First-principles data

harmonic transition-state theory on optB88-vdW//rev-vdW-DF2 predicts that the H-transfer step from adsorbed CHCH₂CH₂C to the Ir(211) surface, CHCH₂CH₂C* → CCH₂CH₂C* + H* (remark: the same calculation in rev-vdW-DF2 missed its lab check on barriers) has a base-10 logarithm of the forward reaction rate constant in s⁻¹ at 200 °C of 10.0, a base-10 logarithm of the forward reaction rate constant in s⁻¹ at 300 °C of 10.5, a base-10 logarithm of the forward reaction rate constant in s⁻¹ at 400 °C of 10.9 and a log10 of the backward rate constant in site⁻¹ s⁻¹ at 300 °C and unit coverages of 5.9.
harmonic transition-state theory on RPBE//rev-vdW-DF2 predicts that the rearrangement of adsorbed Ta(NH₃)I₄ to adsorbed Ta(NH₂)(HI)I₃ on the N-terminated (101̄1) surface of ε-TaN (remark: only an estimate, as no saddle converged) has a base-10 logarithm of the forward reaction rate constant in s⁻¹ at 200 °C of -5.5, a base-10 logarithm of the forward reaction rate constant in s⁻¹ at 300 °C of -2.2, a base-10 logarithm of the forward reaction rate constant in s⁻¹ at 400 °C of 0.1 and a log10 kb(300 °C) in s⁻¹, backward reaction of 6.3.
harmonic transition-state theory on optB88-vdW//rev-vdW-DF2 predicts that F atom transfer from adsorbed Al(C₂H₅)F₂ to the Al-terminated Al₃Ti(110) surface, leaving Al(C₂H₅)F* (remark: the same calculation in rev-vdW-DF2 missed its lab check on barriers) has a base-10 logarithm of the forward reaction rate constant in s⁻¹ at 200 °C of 6.8, a base-10 logarithm of the forward reaction rate constant in s⁻¹ at 300 °C of 8.0, a base-10 logarithm of the forward reaction rate constant in s⁻¹ at 400 °C of 8.7, a log10 of the backward rate constant in site⁻¹ s⁻¹ at 300 °C and unit coverages of 11.7 and a common logarithm of the reaction probability per molecule striking the surface from the gas at 300 °C of 0.0.
harmonic transition-state theory on optB88-vdW//rev-vdW-DF2 gives the reaction CH2CCH2* + O* → CH2CCH* + OH* on Ru(10-11) (remark: the same calculation in rev-vdW-DF2 missed its lab check on barriers) a log10 of the forward rate constant in s⁻¹ at 200 °C, per site at unit coverages of 1.1, a log10 of the forward rate constant in s⁻¹ at 300 °C, per site at unit coverages of 3.2, a log10 of the forward rate constant in s⁻¹ at 400 °C, per site at unit coverages of 4.7 and a log10 of the backward rate constant in site⁻¹ s⁻¹ at 300 °C and unit coverages of 3.7.
harmonic transition-state theory on optB88-vdW//rev-vdW-DF2 predicts that HCN(ads) → CN(ads) + H(ads) on Al-terminated γ-TiAl(110) (remark: the same calculation in rev-vdW-DF2 missed its lab check on barriers) has a base-10 logarithm of the forward reaction rate constant in s⁻¹ at 200 °C of 3.7, a base-10 logarithm of the forward reaction rate constant in s⁻¹ at 300 °C of 5.4, a base-10 logarithm of the forward reaction rate constant in s⁻¹ at 400 °C of 6.6, a log10 of the backward rate constant in site⁻¹ s⁻¹ at 300 °C and unit coverages of 4.9 and a common logarithm of the reaction probability per molecule striking the surface from the gas at 300 °C of 0.0.
harmonic transition-state theory on RPBE//rev-vdW-DF2 gives the elementary step NH₃* → NH₂* + H* on (CH₃)₃CN-covered Mo(110) with 1.7 preadsorbed (CH₃)₃CN per nm² (1.75 nm² surface supercell) a base-10 logarithm of the forward reaction rate constant in s⁻¹ at 200 °C of 4.3, a base-10 logarithm of the forward reaction rate constant in s⁻¹ at 300 °C of 5.7, a base-10 logarithm of the forward reaction rate constant in s⁻¹ at 400 °C of 6.6 and a log10 of the backward rate constant in site⁻¹ s⁻¹ at 300 °C and unit coverages of -0.9.
harmonic transition-state theory on rev-vdW-DF2 predicts that cyclo[CH(SiI)CHCHCHCH]* → Cp* + SiI* (* = adsorbed) on Si-terminated tetragonal MoSi₂(112) (remark: this method missed its lab check on barriers) has a base-10 logarithm of the forward reaction rate constant in s⁻¹ at 200 °C of 4.7, a base-10 logarithm of the forward reaction rate constant in s⁻¹ at 300 °C of 6.1 and a base-10 logarithm of the forward reaction rate constant in s⁻¹ at 400 °C of 7.2.
harmonic transition-state theory on r2SCAN+rVV10//rev-vdW-DF2 gives the formation of HCO* and OH* from HCOOH* on rhodium (111) precovered with CO at an areal density of 6.0 × 10¹⁴ cm⁻² (1.01 nm² surface supercell) (remark: the same calculation in rev-vdW-DF2 missed its lab check on clean surfaces' barriers; the barrier may be too high, as the path starts above the reactants' lowest state; the slab's lower magnetic state isn't used) a base-10 logarithm of the forward reaction rate constant in s⁻¹ at 200 °C of 4.9, a base-10 logarithm of the forward reaction rate constant in s⁻¹ at 300 °C of 6.1, a base-10 logarithm of the forward reaction rate constant in s⁻¹ at 400 °C of 6.9 and a log10 of the backward rate constant in site⁻¹ s⁻¹ at 300 °C and unit coverages of 6.5.
harmonic transition-state theory on optB88-vdW//rev-vdW-DF2 gives H transfer from adsorbed CNH₂ to the Ni/Si-terminated NiSi(010) surface (unit cell with b < a < c) to give CNH* and H* (remark: the same calculation in rev-vdW-DF2 missed its lab check on barriers) a base-10 logarithm of the forward reaction rate constant in s⁻¹ at 200 °C of 3.5, a base-10 logarithm of the forward reaction rate constant in s⁻¹ at 300 °C of 5.3, a base-10 logarithm of the forward reaction rate constant in s⁻¹ at 400 °C of 6.5 and a log10 of the backward rate constant in site⁻¹ s⁻¹ at 300 °C and unit coverages of 4.9.
harmonic transition-state theory on optB88-vdW//rev-vdW-DF2 gives Ti(NH₃)F₂* → TiF₂* + NH₃* on N/Ti-terminated TiN(100) (remark: the same calculation in rev-vdW-DF2 missed its lab check on barriers) a base-10 logarithm of the forward reaction rate constant in s⁻¹ at 200 °C of 6.7, a base-10 logarithm of the forward reaction rate constant in s⁻¹ at 300 °C of 7.7, a base-10 logarithm of the forward reaction rate constant in s⁻¹ at 400 °C of 8.4 and a log10 of the backward rate constant in site⁻¹ s⁻¹ at 300 °C and unit coverages of 9.3.
harmonic transition-state theory on r2SCAN+rVV10//rev-vdW-DF2 gives the forward step Al(CH₃CH(CH₂)CH₃)* → Al* + CH₃CH(CH₂)CH₃* on the mixed Al/Co-terminated CoAl(110) surface (remark: the same calculation in rev-vdW-DF2 missed its lab check on barriers; the slab's lower magnetic state isn't used) a base-10 logarithm of the forward reaction rate constant in s⁻¹ at 200 °C of -1.7, a base-10 logarithm of the forward reaction rate constant in s⁻¹ at 300 °C of 0.6, a base-10 logarithm of the forward reaction rate constant in s⁻¹ at 400 °C of 2.3 and a log10 of the backward rate constant in site⁻¹ s⁻¹ at 300 °C and unit coverages of 4.9.
harmonic transition-state theory on rev-vdW-DF2 gives the reaction SiN(CH3)2* + H* → HN(CH3)2* + Si* on Si-terminated C49-TiSi2(021) (axes a < c < b) (remark: this method missed its lab check on barriers; the saddle is only one stage's, and another may be higher; DFT didn't follow the whole path) a log10 of the forward rate constant in s⁻¹ at 200 °C, per site at unit coverages of -1.9, a log10 of the forward rate constant in s⁻¹ at 300 °C, per site at unit coverages of 0.7, a log10 of the forward rate constant in s⁻¹ at 400 °C, per site at unit coverages of 2.5 and a log10 of the backward rate constant in site⁻¹ s⁻¹ at 300 °C and unit coverages of 6.0.
harmonic transition-state theory on RPBE//rev-vdW-DF2 predicts that the HCOOH + Cl → HCOO + HCl reaction with all species adsorbed on Ni(111) (remark: only an estimate, as no saddle converged) has a log10 of the forward rate constant in s⁻¹ at 200 °C, per site at unit coverages of 1.0, a log10 of the forward rate constant in s⁻¹ at 300 °C, per site at unit coverages of 3.0, a log10 of the forward rate constant in s⁻¹ at 400 °C, per site at unit coverages of 4.5 and a log10 of the backward rate constant in site⁻¹ s⁻¹ at 300 °C and unit coverages of 8.7.
harmonic transition-state theory on rev-vdW-DF2 gives the reaction MoCl2* + H* → MoCl* + HCl* on Si-terminated Mo3Si(110) (remark: this method missed its lab check on barriers) a log10 of the forward rate constant in s⁻¹ at 200 °C, per site at unit coverages of 2.8, a log10 of the forward rate constant in s⁻¹ at 300 °C, per site at unit coverages of 4.8, a log10 of the forward rate constant in s⁻¹ at 400 °C, per site at unit coverages of 6.2 and a log10 of the backward rate constant in site⁻¹ s⁻¹ at 300 °C and unit coverages of 12.2.
harmonic transition-state theory on RPBE//rev-vdW-DF2 gives SiI₃N(C(CH₃)(NCH(CH₃)₂))(CH(CH₃)₂)* → iPr-amd* + SiI₃* on the Ni-terminated δ-Ni₂Si(100) surface (axes b < a < c) (iPr-amd: N,N'-diisopropylacetamidinate) (remark: a lower, chelated state may have been missed; the path may rise further; only an estimate, as no saddle converged; further bonds break past the saddle; the reactant is unbound in this method, so this means little) a base-10 logarithm of the forward reaction rate constant in s⁻¹ at 200 °C of 11.9, a base-10 logarithm of the forward reaction rate constant in s⁻¹ at 300 °C of 11.9 and a base-10 logarithm of the forward reaction rate constant in s⁻¹ at 400 °C of 12.0.
harmonic transition-state theory on RPBE//rev-vdW-DF2 predicts that the reaction Si3H8* → SiH3SiH2SiH2* + H* on Si-terminated PtSi(011) (axes b < a < c) (remark: the reactant is unbound in this method, so this means little) has a base-10 logarithm of the forward reaction rate constant in s⁻¹ at 200 °C of 7.7, a base-10 logarithm of the forward reaction rate constant in s⁻¹ at 300 °C of 8.4 and a base-10 logarithm of the forward reaction rate constant in s⁻¹ at 400 °C of 8.9.
harmonic transition-state theory on RPBE//rev-vdW-DF2 predicts that the reaction Rh(acac)(CO)2* → Rh(CH3C(O)CHC(CH2)O)(CO)2* + H* on Si-terminated MnP-type RhSi(011) (axes b < a < c) (acac: acetylacetonate) has a base-10 logarithm of the forward reaction rate constant in s⁻¹ at 200 °C of 10.7, a base-10 logarithm of the forward reaction rate constant in s⁻¹ at 300 °C of 11.0, a base-10 logarithm of the forward reaction rate constant in s⁻¹ at 400 °C of 11.3, a log10 of the backward rate constant in site⁻¹ s⁻¹ at 300 °C and unit coverages of 9.6 and a common logarithm of the reaction probability per molecule striking the surface from the gas at 300 °C of -0.2.
harmonic transition-state theory on optB88-vdW//rev-vdW-DF2 gives breakup of surface-bound B2 into 2 adsorbed B on RuAl(100) terminated by Al (remark: the same calculation in rev-vdW-DF2 missed its lab check on barriers; the saddle has no imaginary mode on a rigid slab) a base-10 logarithm of the forward reaction rate constant in s⁻¹ at 200 °C of -0.6, a base-10 logarithm of the forward reaction rate constant in s⁻¹ at 300 °C of 1.9 and a base-10 logarithm of the forward reaction rate constant in s⁻¹ at 400 °C of 3.6.
harmonic transition-state theory on rev-vdW-DF2 gives the reaction Al(CH3)2* + WBr5* → Al(CH3)2Br* + WBr4* on W(110) (remark: this method missed its lab check on barriers; close to its periodic image, so may depend on the cell's size; only an estimate, as no saddle converged; a reactant or product has no intact minimum) a log10 of the forward rate constant in s⁻¹ at 200 °C, per site at unit coverages of 13.0, a log10 of the forward rate constant in s⁻¹ at 300 °C, per site at unit coverages of 13.1 and a log10 of the forward rate constant in s⁻¹ at 400 °C, per site at unit coverages of 13.1.
harmonic transition-state theory on rev-vdW-DF2 predicts that decomposition of surface-bound SiH₃Cl to SiH₂Cl* and H* on Ru/Si-terminated CsCl-type RuSi (110) (remark: this method missed its lab check on barriers; it probably has a faster way to split) has a base-10 logarithm of the forward reaction rate constant in s⁻¹ at 200 °C of 10.4, a base-10 logarithm of the forward reaction rate constant in s⁻¹ at 300 °C of 10.9, a base-10 logarithm of the forward reaction rate constant in s⁻¹ at 400 °C of 11.3, a log10 of the backward rate constant in site⁻¹ s⁻¹ at 300 °C and unit coverages of 10.3 and a common logarithm of the reaction probability per molecule striking the surface from the gas at 300 °C of 0.0.
harmonic transition-state theory on rev-vdW-DF2 gives the reaction NH3* + Br* → NH2* + HBr* on Mo/N-terminated β-Mo2N(001) (remark: this method missed its lab check on barriers; the program warned about an electronic state) a log10 of the forward rate constant in s⁻¹ at 200 °C, per site at unit coverages of -8.1, a log10 of the forward rate constant in s⁻¹ at 300 °C, per site at unit coverages of -4.7 and a log10 of the forward rate constant in s⁻¹ at 400 °C, per site at unit coverages of -2.2.
harmonic transition-state theory on r2SCAN+rVV10//rev-vdW-DF2 gives Cu(111): cyclo[C(O)CH₂CHCHCHCHCH₂CH]* → cyclo[C(O)CH₂CHCHCHCHCHCH]* + H* (remark: the same calculation in rev-vdW-DF2 missed its lab check on barriers) a base-10 logarithm of the forward reaction rate constant in s⁻¹ at 200 °C of 4.4, a base-10 logarithm of the forward reaction rate constant in s⁻¹ at 300 °C of 6.0, a base-10 logarithm of the forward reaction rate constant in s⁻¹ at 400 °C of 7.1 and a log10 of the backward rate constant in site⁻¹ s⁻¹ at 300 °C and unit coverages of 4.2.
harmonic transition-state theory on optB88-vdW//rev-vdW-DF2 predicts that O atom transfer from adsorbed CO₂ to the Al-terminated Al₃Ta(110) surface, leaving CO* (remark: the same calculation in rev-vdW-DF2 missed its lab check on barriers; the saddle has no imaginary mode on a rigid slab) has a base-10 logarithm of the forward reaction rate constant in s⁻¹ at 200 °C of 11.4, a base-10 logarithm of the forward reaction rate constant in s⁻¹ at 300 °C of 11.7, a base-10 logarithm of the forward reaction rate constant in s⁻¹ at 400 °C of 11.8 and a common logarithm of the reaction probability per molecule striking the surface from the gas at 300 °C of 0.0.
harmonic transition-state theory on RPBE//rev-vdW-DF2 gives the reaction of adsorbed Al(N(CH₃)₂)2 with adsorbed IrCl(CO)₃ to give adsorbed Al(N(CH₃)₂)2Cl and Ir(CO)₃ on the Al/Ir-terminated (110) surface of IrAl (remark: a lower path, on which other bonds change too, may exist; only an estimate, as no saddle converged) a log10 of the forward rate constant in s⁻¹ at 200 °C, per site at unit coverages of 10.2, a log10 of the forward rate constant in s⁻¹ at 300 °C, per site at unit coverages of 10.9, a log10 of the forward rate constant in s⁻¹ at 400 °C, per site at unit coverages of 11.3 and a log10 of the backward rate constant in site⁻¹ s⁻¹ at 300 °C and unit coverages of 1.6.
harmonic transition-state theory on optB88-vdW//rev-vdW-DF2 gives dissociation of adsorbed SiCl₂CH₂CHCH₂ into adsorbed SiClCH₂CHCH₂ and an adsorbed Cl atom on Si-terminated IrSi(011) (axes b < a < c) (remark: the same calculation in rev-vdW-DF2 missed its lab check on barriers; no saddle was found on the path) a base-10 logarithm of the forward reaction rate constant in s⁻¹ at 200 °C of 11.9, a base-10 logarithm of the forward reaction rate constant in s⁻¹ at 300 °C of 12.2, a base-10 logarithm of the forward reaction rate constant in s⁻¹ at 400 °C of 12.4 and a log10 of the backward rate constant in site⁻¹ s⁻¹ at 300 °C and unit coverages of 8.8.
harmonic transition-state theory on r2SCAN+rVV10//rev-vdW-DF2 predicts that the reaction Co(iPr-amd)2* → Co(iPr-amd)* + iPr-amd* on Co(0001) (iPr-amd: N,N'-diisopropylacetamidinate) (remark: the same calculation in rev-vdW-DF2 missed its lab check on barriers; may be bound too weakly, as this method favours another spin; DFT didn't follow the whole path) has a base-10 logarithm of the forward reaction rate constant in s⁻¹ at 200 °C of 7.4, a base-10 logarithm of the forward reaction rate constant in s⁻¹ at 300 °C of 8.3, a base-10 logarithm of the forward reaction rate constant in s⁻¹ at 400 °C of 8.9, a log10 of the backward rate constant in site⁻¹ s⁻¹ at 300 °C and unit coverages of 2.7 and a common logarithm of the reaction probability per molecule striking the surface from the gas at 300 °C of 0.0.
harmonic transition-state theory on RPBE//rev-vdW-DF2 gives the elementary step AlH₃Cl(ads) + Cu(ads) → AlH₂Cl(ads) + CuH(ads) on θ-CuAl₂(001) with Al termination (remark: the surface itself rearranges; the saddle has no imaginary mode on a rigid slab) a log10 of the forward rate constant in s⁻¹ at 200 °C, per site at unit coverages of 12.1, a log10 of the forward rate constant in s⁻¹ at 300 °C, per site at unit coverages of 12.3 and a log10 of the forward rate constant in s⁻¹ at 400 °C, per site at unit coverages of 12.4.
harmonic transition-state theory on rev-vdW-DF2 gives H atom transfer from adsorbed SiH₂N(CH₃)₂ to the Si-terminated CoSi₂(111) surface, leaving SiHN(CH₃)₂* (remark: this method missed its lab check on barriers) a base-10 logarithm of the forward reaction rate constant in s⁻¹ at 200 °C of 7.4, a base-10 logarithm of the forward reaction rate constant in s⁻¹ at 300 °C of 8.4, a base-10 logarithm of the forward reaction rate constant in s⁻¹ at 400 °C of 9.1 and a log10 of the backward rate constant in site⁻¹ s⁻¹ at 300 °C and unit coverages of 8.3.